DFT results

Gd$_{2}$RuPd (P4/mmm)
functional: r²SCAN
maximum local magnetic moment: 7.10 μB
magnetic polarization J: 1.96 T
Fermi-level spin polarization magnitude: 13 %
energy gain of the FM state over the most stable alternative spin configuration: 8 meV per magnetic atom

CaRuF$_{6}$ (R-3)
functional: r²SCAN
remark: the magnetic order is undecided
maximum local magnetic moment: 1.19 μB
magnetic polarization J: 0.19 T
energy gain of the FM state over the most stable alternative spin configuration: 0.0 meV per magnetic atom

LiRh (P-6m2)
functional: r²SCAN
remark: the magnetic order is undecided
maximum local magnetic moment: 0.48 μB
magnetic polarization J: 0.00 T
Fermi-level spin polarization magnitude: 0.0 %
energy gain of the FM state over the most stable alternative spin configuration: -4 meV per magnetic atom

Zr$_{2}$CoAg$_{2}$ (I4/mmm)
functional: LDA
remark: the magnetic order is undecided
maximum local magnetic moment: 0.37 μB
magnetic polarization J: 0.00 T
Fermi-level spin polarization magnitude: 0.0 %
energy gain of the FM state over the most stable alternative spin configuration: 0.0 meV per magnetic atom

GdCl3 (P63/m)
functional: r²SCAN
remark: the magnetic order is undecided
maximum local magnetic moment: 6.98 μB
magnetic polarization J: 0.83 T
energy gain of the FM state over the most stable alternative spin configuration: 0.0 meV per magnetic atom
lab value: saturation magnetisation = 0.845 T (maximum (low-temperature limit) value)

LaY$_{2}$Al$_{4}$ (Immm)
functional: r²SCAN
maximum local magnetic moment: 0.09 μB
magnetic polarization J: 0.03 T
Fermi-level spin polarization magnitude: 23 %
energy gain of the FM state over the most stable alternative spin configuration: 4 meV per magnetic atom

MnNi$_{4}$As$_{2}$ (P-42$_{1}$m)
functional: r²SCAN
maximum local magnetic moment: 4.09 μB
magnetic polarization J: 0.00 T
Fermi-level spin polarization magnitude: 0.0 %
energy gain of the FM state over the most stable alternative spin configuration: -12 meV per magnetic atom

NpGe3 (Pm-3m)
functional: r²SCAN
maximum local magnetic moment: 3.36 μB
magnetic polarization J: 0.00 T
Fermi-level spin polarization magnitude: 0.0 %
energy gain of the FM state over the most stable alternative spin configuration: -189 meV per magnetic atom

Gd$_{2}$ThC$_{2}$I (P-3m1)
functional: r²SCAN
remark: the magnetic order is undecided
maximum local magnetic moment: 6.97 μB
magnetic polarization J: 1.25 T
Fermi-level spin polarization magnitude: 12 %
energy gain of the FM state over the most stable alternative spin configuration: 1 meV per magnetic atom

NpNSe (P4/nmm)
functional: r²SCAN
maximum local magnetic moment: 2.13 μB
magnetic polarization J: 0.00 T
Fermi-level spin polarization magnitude: 0.0 %
energy gain of the FM state over the most stable alternative spin configuration: -133 meV per magnetic atom

NiRhIr2 (P4mm)
functional: r²SCAN
maximum local magnetic moment: 0.53 μB
magnetic polarization J: 0.14 T
Fermi-level spin polarization magnitude: 26 %
energy gain of the FM state over the most stable alternative spin configuration: 7.7 meV per magnetic atom

brown phase BaNd$_{2}$CuO$_{5}$
functional: r²SCAN
remark: 4f moments left out; the magnetic order is undecided
maximum local magnetic moment: 0.61 μB
magnetic polarization J: 0.09 T
energy gain of the FM state over the most stable alternative spin configuration: 0.0 meV per magnetic atom

CsNiAs (Pnma)
functional: r²SCAN
remark: the magnetic order is undecided
maximum local magnetic moment: 0.29 μB
magnetic polarization J: 0.00 T
Fermi-level spin polarization magnitude: 0.0 %
energy gain of the FM state over the most stable alternative spin configuration: -1 meV per magnetic atom

GdOBr (gadolinium oxybromide) (R-3m)
functional: r2SCAN+rVV10
maximum local magnetic moment: 6.86 μB
magnetic polarization J: 0.00 T
energy gain of the FM state over the most stable alternative spin configuration: -4 meV per magnetic atom

ThCoSi (P4/nmm)
functional: r2SCAN+rVV10
maximum local magnetic moment: 1.01 μB
magnetic polarization J: 0.25 T
Fermi-level spin polarization magnitude: 76 %
energy gain of the FM state over the most stable alternative spin configuration: 68.1 meV per magnetic atom

LaI2 (P-3m1)
functional: r2SCAN+rVV10
remark: the magnetic order is undecided
maximum local magnetic moment: 0.04 μB
magnetic polarization J: 0.01 T
Fermi-level spin polarization magnitude: 7 %
energy gain of the FM state over the most stable alternative spin configuration: 0.0 meV per magnetic atom

Co2NiGa3 (P-3m1)
functional: PBE
maximum local magnetic moment: 0.66 μB
magnetic polarization J: 0.23 T
Fermi-level spin polarization magnitude: 25 %
energy gain of the FM state over the most stable alternative spin configuration: 27 meV per magnetic atom

TaSeS (R3m)
functional: r2SCAN+rVV10
remark: the magnetic order is undecided
maximum local magnetic moment: 0.32 μB
magnetic polarization J: 0.13 T
Fermi-level spin polarization magnitude: 48 %
energy gain of the FM state over the most stable alternative spin configuration: 0.6 meV per magnetic atom

GdHI (P-6m2)
functional: r²SCAN
maximum local magnetic moment: 7.04 μB
magnetic polarization J: 1.39 T
Fermi-level spin polarization magnitude: 26 %
energy gain of the FM state over the most stable alternative spin configuration: 20 meV per magnetic atom

NpPd$_{2}$As$_{2}$ (I4/mmm)
functional: r²SCAN
maximum local magnetic moment: 3.88 μB
magnetic polarization J: 0.00 T
Fermi-level spin polarization magnitude: 0.0 %
energy gain of the FM state over the most stable alternative spin configuration: -16 meV per magnetic atom

NaLa$_{2}$H$_{2}$S$_{2}$ (R-3m)
functional: r²SCAN
maximum local magnetic moment: 0.06 μB
magnetic polarization J: 0.06 T
Fermi-level spin polarization magnitude: 79 %

CrIr3 (Pm-3m)
functional: PBE
maximum local magnetic moment: 1.72 μB
magnetic polarization J: 0.25 T
Fermi-level spin polarization magnitude: 46 %
energy gain of the FM state over the most stable alternative spin configuration: 84 meV per magnetic atom

Ba$_{2}$FeCrO$_{8}$ (P2$_{1}$/m)
functional: r²SCAN
maximum local magnetic moment: 1.28 μB
magnetic polarization J: 0.00 T
energy gain of the FM state over the most stable alternative spin configuration: -6 meV per magnetic atom

La2Pa6As7 (Fm-3m)
functional: r²SCAN
maximum local magnetic moment: 0.88 μB
magnetic polarization J: 0.00 T
Fermi-level spin polarization magnitude: 0.0 %
energy gain of the FM state over the most stable alternative spin configuration: -4 meV per magnetic atom